DFT results

According to hybrid DFT (HSE06), a F interstitial defect in rutile stannic oxide (P4₂/mnm) (remark: the guest may have taken a host atom's site; this charge state isn't settled) has a distance from the F atom to its nearest neighbour, Sn (charge +2) of 2.12 Å.